At the SevenNet-0 (machine-learned potential) level, triclinic Ag5Al4 (P-1) (remark: without LO-TO splitting) shows a highest-frequency Γ mode without LO–TO splitting of 262 1/cm.

At the SevenNet-l3i5 (machine-learned potential) level, trigonal NaBaVF6 (P312) (remark: without LO-TO splitting) shows a highest-frequency Γ mode without LO–TO splitting of 503 1/cm.

According to EAM (force field), trigonal TaWCo4 (P-3m1) (remark: without LO-TO splitting) has a highest-frequency Γ mode without LO–TO splitting of 414 1/cm.

At the rVV10 level, triclinic C16H22O8 (P-1) (under an applied pressure of 3 GPa) (remark: without LO-TO splitting) shows a highest-frequency Γ mode without LO–TO splitting of 3105 1/cm.

At the SevenNet-0 (machine-learned potential) level, cubic HfPdNiAl (F-43m) (remark: without LO-TO splitting) shows a highest-frequency Γ mode without LO–TO splitting of 238 1/cm.

At the PET-OMat-S (machine-learned potential) level, LaTlSe2 (R-3m) (remark: without LO-TO splitting) shows a highest-frequency Γ mode without LO–TO splitting of 147 1/cm.

At the r2SCAN+D3(BJ) level, monoclinic C7H5F2NO (P2_1) (remark: without LO-TO splitting) shows a highest-frequency Γ mode without LO–TO splitting of 3324 1/cm.

According to SevenNet-l3i5 (machine-learned potential), hexagonal Pt5Ag (P-62m) (remark: without LO-TO splitting) has a highest-frequency Γ mode without LO–TO splitting of 164 1/cm.

At the DFT (PBEsol) level, tetragonal VRuCoIn (P4mm) (remark: without LO-TO splitting) shows a highest-frequency Γ mode without LO–TO splitting of 271 1/cm.

At the PET-OMat-S (machine-learned potential) level, tetragonal CaIrFeGe2 (I-4m2) (remark: without LO-TO splitting) shows a highest-frequency Γ mode without LO–TO splitting of 272 1/cm.

At the PET-OMAD-S+D3(BJ) (machine-learned potential) level, tetragonal Ba4PTe2Br (I4/mmm) (remark: without LO-TO splitting) shows a highest-frequency Γ mode without LO–TO splitting of 217 1/cm.

According to PET-MAD-S 1.6 (machine-learned potential), tetragonal TiW2Re4 (I4mm) (remark: without LO-TO splitting) has a highest-frequency Γ mode without LO–TO splitting of 284 1/cm.

At the SevenNet-0 (machine-learned potential) level, tetragonal La2Pd4Al3Si (P-4m2) (remark: without LO-TO splitting) shows a highest-frequency Γ mode without LO–TO splitting of 266 1/cm.

According to DFT (PBEsol), tetragonal K2SnCl4I2 (I4/mmm) (remark: without LO-TO splitting) has a highest-frequency Γ mode without LO–TO splitting of 286 1/cm.

According to PET-MAD-S 1.6 (machine-learned potential), monoclinic Hg4Mg2SeTe5 (Cm) (remark: without LO-TO splitting) has a highest-frequency Γ mode without LO–TO splitting of 265 1/cm.

According to PET-OMat-S (machine-learned potential), HfMnIr (Imma) (remark: without LO-TO splitting) has a highest-frequency Γ mode without LO–TO splitting of 320 1/cm.